vdW-DF-cx gives Ta2MoGe2Si4 (C2, #5) a density of electronic states g(E) within roughly 0.2 eV on either side of the Fermi level of 0.322 states/eV per atom.

r2SCAN+SOC predicts that a Mg2Rh3Ge2(10-11) slab (R-3m, #166) (7.2 Å thin film) (remark: doubtful) has a density of electronic states g(E) within roughly 0.2 eV on either side of the Fermi level of 0.582 states/eV per atom.

vdW-DF predicts that the (001) surface of IrBi2 (C2/m) (11.4 Å film) has a density of electronic states g(E) within roughly 0.2 eV on either side of the Fermi level of 0.533 states/eV per atom.

r2SCAN gives YMn2PN (Cmcm, #63) a density of electronic states g(E) within roughly 0.2 eV on either side of the Fermi level of 0.412 states/eV per atom, a spin polarization near the Fermi level of 13.22 % and a maximum local spin moment of 2.441 Bohr magnetons.

r2SCAN gives a PtCu3(100) slab (I4/mmm, #139) (5.6 Å thin film) a density of electronic states g(E) within roughly 0.2 eV on either side of the Fermi level of 0.343 states/eV per atom.

PBEsol predicts that the (10-10) surface of ZrIrAs (P-62m) (17.0 Å film) has a density of electronic states g(E) within roughly 0.2 eV on either side of the Fermi level of 0.513 states/eV per atom.

vdW-DF2 predicts that a Sc5Co(110) slab (C2/m, #12) (12.4 Å thin film) has a density of electronic states g(E) within roughly 0.2 eV on either side of the Fermi level of 1.517 states/eV per atom.

HSE06 gives Ti4Fe (I4/m) a density of electronic states g(E) within roughly 0.2 eV on either side of the Fermi level of 0.861 states/eV per atom.